DFT results

bond scission of adsorbed C<sub>2</sub>H<sub>2</sub> that gives CHC* and H* on rhodium (211)
functional: harmonic transition-state theory on rev-vdW-DF2
remark: this method missed its lab check on barriers
log10(k<sub>f</sub>/s⁻¹) at 200 °C: 12.4
log10(k<sub>f</sub>/s⁻¹) at 300 °C: 12.5
log10(k<sub>f</sub>/s⁻¹) at 400 °C: 12.7
log10 of the site-normalized backward rate constant in s⁻¹ at unit coverages, 300 °C: 7.5
log10 of the reactive uptake coefficient per gas-surface collision at T = 300 °C: 0.0

the reaction COOH* → CO2* + H* on Si-terminated PtSi(011) (axes b < a < c)
functional: harmonic transition-state theory on RPBE//rev-vdW-DF2
log10(k<sub>f</sub>/s⁻¹) at 200 °C: 2.0
log10(k<sub>f</sub>/s⁻¹) at 300 °C: 3.6
log10(k<sub>f</sub>/s⁻¹) at 400 °C: 4.8
log10 of the site-normalized backward rate constant in s⁻¹ at unit coverages, 300 °C: -0.8

the reaction CH2CHCCH* → CHCHCCH* + H* on Al-terminated θ-CuAl2(001)
functional: harmonic transition-state theory on r2SCAN+rVV10//rev-vdW-DF2
remark: the same calculation in rev-vdW-DF2 missed its lab check on barriers
log10(k<sub>f</sub>/s⁻¹) at 200 °C: 4.2
log10(k<sub>f</sub>/s⁻¹) at 300 °C: 5.8
log10(k<sub>f</sub>/s⁻¹) at 400 °C: 6.9
log10 of the site-normalized backward rate constant in s⁻¹ at unit coverages, 300 °C: 8.5
log10 of the reactive uptake coefficient per gas-surface collision at T = 300 °C: 0.0

the reaction Al(Cp)* → Al* + (Cp)* on Al-terminated Al3Ta(110)
functional: harmonic transition-state theory on optB88-vdW//rev-vdW-DF2
remark: the same calculation in rev-vdW-DF2 missed its lab check on barriers
log10(k<sub>f</sub>/s⁻¹) at 200 °C: 9.1
log10(k<sub>f</sub>/s⁻¹) at 300 °C: 9.7
log10(k<sub>f</sub>/s⁻¹) at 400 °C: 10.2
log10 of the site-normalized backward rate constant in s⁻¹ at unit coverages, 300 °C: 8.0
log10 of the reactive uptake coefficient per gas-surface collision at T = 300 °C: 0.0

reaction RuCp2* → Ru(cyclo[CCHCHCHCH])(Cp)* + H* on Al-terminated RuAl(100) precovered with 22.3 Ru per nm², simulation cell of 1.61 nm² in the surface plane
functional: harmonic transition-state theory on optB88-vdW//rev-vdW-DF2
remark: the same calculation in rev-vdW-DF2 missed its lab check on clean surfaces' barriers; it may split as it lands; the barrier may be far too high, as the path may not begin at the reactant's lowest pose; the program warned about an electronic state; the search may have missed a lower arrangement of the layer; may be too fast, as any rise to the separated fragments isn't counted
log10(k<sub>f</sub>/s⁻¹) at 200 °C: -0.6
log10(k<sub>f</sub>/s⁻¹) at 300 °C: 1.7
log10(k<sub>f</sub>/s⁻¹) at 400 °C: 3.4

bond scission of adsorbed SiHOH that gives SiOH* and H* on tungsten (110)
functional: harmonic transition-state theory on optB88-vdW//rev-vdW-DF2
remark: the same calculation in rev-vdW-DF2 missed its lab check on barriers
log10(k<sub>f</sub>/s⁻¹) at 200 °C: 12.8
log10(k<sub>f</sub>/s⁻¹) at 300 °C: 12.8
log10(k<sub>f</sub>/s⁻¹) at 400 °C: 12.9
log10 of the site-normalized backward rate constant in s⁻¹ at unit coverages, 300 °C: 9.3

*CCCCC → *CCC + *C2 on the Si-terminated (10-12) facet of TaSi<sub>2</sub>
functional: harmonic transition-state theory on optB88-vdW//rev-vdW-DF2
remark: the same calculation in rev-vdW-DF2 missed its lab check on barriers; the surface itself rearranges
log10(k<sub>f</sub>/s⁻¹) at 200 °C: 6.5
log10(k<sub>f</sub>/s⁻¹) at 300 °C: 7.8
log10(k<sub>f</sub>/s⁻¹) at 400 °C: 8.7
log10 of the site-normalized backward rate constant in s⁻¹ at unit coverages, 300 °C: 3.6

loss of one H atom from adsorbed CH<sub>3</sub>CH<sub>2</sub>CH<sub>2</sub> to the Al/Ir-terminated IrAl(110) surface, leaving CH<sub>3</sub>CHCH<sub>2</sub>* and H*
functional: harmonic transition-state theory on optB88-vdW//rev-vdW-DF2
remark: the same calculation in rev-vdW-DF2 missed its lab check on barriers
log10(k<sub>f</sub>/s⁻¹) at 200 °C: 6.5
log10(k<sub>f</sub>/s⁻¹) at 300 °C: 7.6
log10(k<sub>f</sub>/s⁻¹) at 400 °C: 8.4
log10 of the site-normalized backward rate constant in s⁻¹ at unit coverages, 300 °C: 2.1

SiH* dissociation to H* and Si* on the Ir(211) surface
functional: harmonic transition-state theory on RPBE//rev-vdW-DF2
log10(k<sub>f</sub>/s⁻¹) at 200 °C: 10.3
log10(k<sub>f</sub>/s⁻¹) at 300 °C: 10.8
log10(k<sub>f</sub>/s⁻¹) at 400 °C: 11.1
log10 of the site-normalized backward rate constant in s⁻¹ at unit coverages, 300 °C: 7.7

reaction Ti(CH3CH(CH2)CH3)CpCl2* → Ti(CH3C(CH2)CH3)CpCl2* + H* on Al-terminated γ-TiAl(110)
functional: harmonic transition-state theory on optB88-vdW//rev-vdW-DF2
remark: the same calculation in rev-vdW-DF2 missed its lab check on barriers; the barrier may be too low, as DFT didn't follow the whole path; the barrier may be far too high, as the path may not begin at the reactant's lowest pose
log10(k<sub>f</sub>/s⁻¹) at 200 °C: 4.2
log10(k<sub>f</sub>/s⁻¹) at 300 °C: 5.7
log10(k<sub>f</sub>/s⁻¹) at 400 °C: 6.8
log10 of the site-normalized backward rate constant in s⁻¹ at unit coverages, 300 °C: 6.9

loss of one Cl atom from adsorbed MoCl<sub>5</sub> to the Mo(110) surface, leaving MoCl<sub>4</sub>* and Cl*, at a hydrogen precoverage of 10.7 atoms per nm², simulation cell of 1.12 nm² in the surface plane
functional: harmonic transition-state theory on rev-vdW-DF2
remark: this method missed its lab check on clean surfaces' barriers; the layer rearranges into a higher form than its reference, and a lower one may exist; an adsorbed state may be short-lived; it may split as it lands; a ligand has nearly left the adsorbed molecule; the saddle has no imaginary mode on a rigid slab; may be too fast, as any rise to the separated fragments isn't counted
log10(k<sub>f</sub>/s⁻¹) at 200 °C: 12.0
log10(k<sub>f</sub>/s⁻¹) at 300 °C: 12.0
log10(k<sub>f</sub>/s⁻¹) at 400 °C: 12.1

reaction Rh(CH3C(O)CHC(CH2)O)(acac)* → Rh(acac)* + CH3C(O)CHC(CH2)O* on Si-terminated MnP-type RhSi(011) (axes b < a < c), acac: acetylacetonate
functional: harmonic transition-state theory on RPBE//rev-vdW-DF2
remark: the surface itself rearranges; the saddle is mainly another motion than the bond's breaking
log10(k<sub>f</sub>/s⁻¹) at 200 °C: 9.9
log10(k<sub>f</sub>/s⁻¹) at 300 °C: 10.3
log10(k<sub>f</sub>/s⁻¹) at 400 °C: 10.5
log10 of the site-normalized backward rate constant in s⁻¹ at unit coverages, 300 °C: 2.8